Simulation summary

compound, space group, system, theory, remark, result
GaN, P63mc, "slip by 1/3[-12-10] on (10-10), between atomic planes 1.84 Å apart", PBEsol on r2SCAN geometries, not checked against measurements, unstable stacking fault energy γ_usf with relaxation only normal to the slip plane 2369 mJ/m²
Rh, Fm-3m, "free-standing 1.1 nm thick (111) film, 5 atomic layers, with 8 H atoms/nm² adsorbed in an ordered layer on the top face", r²SCAN, "magnetic here, unlike the bulk, perhaps spuriously", H height above the topmost atom of the film 0.95 angstrom; minimum distance between adsorbed H and its nearest Rh neighbor 1.82 angstrom
uncovered (111) face of CoSi₂ with a terminal silicon–cobalt–silicon trilayer, -, "surface Si atom (bonded to 4 Co and 3 Si, and to W of the adsorbate; 1.6 Å below the adsorbate-free surface's top heavy atom) beside reacted WCl5 (split into Cl2W (on Co and Si), 2 × Cl (on Si) and Cl (on Co and Si)), adsorbed at an areal density of 0.91/nm²", r2SCAN ΔSCF on r2SCAN+rVV10 geometries, "its lab check passed, but had no case like this; other products may be lower", Si 2p3/2 core-level binding energy relative to EF (calibrated against one experimental peak) 99.35 eV; silicon 2p3/2 core-electron binding energy shift (ΔCEBE) from the same level in the substrate -0.04 eV; Si 2p3/2 initial-state shift vs. the substrate line 0.01 eV; ΔBE_final(Si 2p3/2) vs. substrate peak -0.05 eV
O atom elimination from ScO(OH) upon gas-phase electron capture to leave the Sc(OH)⁻ anion, -, -, PBE0-D3(BJ)//ωB97X-D3(BJ), not checked against measurements, thermochemical threshold at 0 K 6.03 eV